First-principles data

formula	case	theory	remark	result
polar Pca2₁ ZrO₂ with cation-site fractions of 3.12% Si and 3.12% Sn	cell and ions relaxed to zero stress, single Zr₃₀SiSnO₆₄ SQS cell, single-domain state, 1 along the long axis, 3 along P measured from the fluorite phase	DFT (LDA)	not checked against measurements	d33 -3.7 pm/V; d31 -3.2 pm/V; d32 -3.1 pm/V; d15 -4.1 pm/V; d24 11.6 pm/V; effective d33,f of a film clamped by its substrate, along c -5.65 pm/V
(Sr, Zr)-codoped w-GaN with Sr on 8.33% and Zr on 8.33% of cation sites	single-domain, fully relaxed Ga₄₀Sr₄Zr₄N₄₈ supercell, one special quasi-random structure	DFT-PBEsol	the same calculation in r2SCAN+rVV10 missed its lab check	d33 5.0 pm/V; d31 -2.4 pm/V; d15 -4.5 pm/V; effective d33,f of a film clamped by its substrate, along c 3.30 pm/V
wurtzite ZnS with Ca on 25% of the cation sites	stress-free, one quasi-random Zn36Ca12S48 cell, single domain	DFT-HSE06	not checked against measurements; uncertain, as one strain is very soft	d33 22.0 pm/V; d31 -8.6 pm/V; d15 -8.4 pm/V
Pca2₁ Hf₀.₅Zr₀.₅O₂ with 6.25% La on cation sites and 3.12% H on anion sites	cell and ions relaxed to zero stress, single Hf₁₅Zr₁₅La₂O₆₂H₂ SQS cell, single-domain state, 1 along the long axis, 3 along P measured from the fluorite phase	DFT-HSE06	not checked against measurements	d33 -1.9 pm/V; d31 -4.5 pm/V; d32 -1.9 pm/V; d15 -4.4 pm/V; d24 5.5 pm/V; effective d33,f of a film clamped by its substrate, along c -3.65 pm/V
polar orthorhombic (Pca21) HfO2 with Y on 12.5% of the cation sites, Ge on 6.25% of the cation sites and compensating vacancies on 3.12% of the O sites	stress-free, one quasi-random Hf26Y4Ge2O62 cell, single domain, axis 1 the long one and 3 along the polarization as counted from fluorite	DFT-PBEsol	not checked against measurements; functionals disagree widely	d33 -2.9 pm/V; effective d33,f of a film clamped by its substrate, along c -3.76 pm/V
wurtzite ZnS with Mg on 41.7% of the cation sites	stress-free, one quasi-random Zn28Mg20S48 cell, single domain	DFT-HSE06	not checked against measurements	d33 5.0 pm/V; d31 -2.6 pm/V; d15 -6.1 pm/V; effective d33,f of a film clamped by its substrate, along c 3.09 pm/V
polar orthorhombic (Pca21) HfO2 with Sr on 6.25% of the cation sites and Ta on 12.5% of the cation sites	stress-free, one quasi-random Hf26Ta4Sr2O64 cell, single domain, axis 1 the long one and 3 along the polarization as counted from fluorite	DFT (LDA)	not checked against measurements	d33 -1.3 pm/V; d31 -2.5 pm/V; d32 -2.4 pm/V; d15 -0.7 pm/V; d24 10.2 pm/V; effective d33,f of a film clamped by its substrate, along c -2.89 pm/V
(Na, Y)-codoped w-ZnO with Na on 16.7% and Y on 16.7% of cation sites	single-domain, fully relaxed Zn₃₂Na₈Y₈O₄₈ supercell, one special quasi-random structure	r²SCAN+rVV10	this method missed its lab check; uncertain, as one strain is very soft; functionals disagree widely	d33 24.5 pm/V
wurtzite Zn0.67Mg0.33O with Sc on 8.33% of the cation sites and compensating vacancies on 4.17% of the cation sites	stress-free, one quasi-random Zn26Mg16Sc4O48 cell, single domain	DFT-r2SCAN	the same calculation in r2SCAN+rVV10 missed its lab check; uncertain, as one strain is very soft; functionals disagree widely	d33 43.8 pm/V
polar orthorhombic (space group No. 29) ZrO₂ co-substituted with Y (12.5% of cation sites) and Si (6.25% of cation sites) plus compensating O-site vacancies (3.12% of O sites)	cell and ions relaxed to zero stress, single Zr₂₆Y₄Si₂O₆₂ SQS cell, single-domain state, 1 along the long axis, 3 along P measured from the fluorite phase	r²SCAN+rVV10	not checked against measurements	d33 -2.3 pm/V; d31 4.6 pm/V; d32 -3.0 pm/V; d15 3.2 pm/V; d24 16.0 pm/V; effective d33,f of a film clamped by its substrate, along c -1.96 pm/V
wurtzite ZnO with tin substituted on 2.08% of cation sites and a compensating cation-vacancy concentration of 2.08% of cation sites	single-domain, fully relaxed Zn₄₆SnO₄₈ supercell, one special quasi-random structure	DFT-HSE06	the same calculation in r2SCAN+rVV10 missed its lab check	d33 11.8 pm/V; d31 -5.1 pm/V; d15 -9.6 pm/V; effective d33,f of a film clamped by its substrate, along c 6.71 pm/V
wurtzite GaN with Mg on 12.5% of the cation sites and Sn on 12.5% of the cation sites	stress-free, one quasi-random Ga36Mg6Sn6N48 cell, single domain	DFT-HSE06	the same calculation in r2SCAN+rVV10 missed its lab check	d33 4.2 pm/V; d31 -1.9 pm/V; d15 -3.6 pm/V; effective d33,f of a film clamped by its substrate, along c 3.05 pm/V
polar Pca2₁ ZrO₂ with cation-site fractions of 6.25% Zn and 6.25% Mo	cell and ions relaxed to zero stress, single Zr₂₈Zn₂Mo₂O₆₄ SQS cell, single-domain state, 1 along the long axis, 3 along P measured from the fluorite phase	DFT (LDA)	not checked against measurements	d33 -3.4 pm/V; d31 -2.9 pm/V; d32 -3.0 pm/V; d15 -2.5 pm/V; d24 11.3 pm/V; effective d33,f of a film clamped by its substrate, along c -5.30 pm/V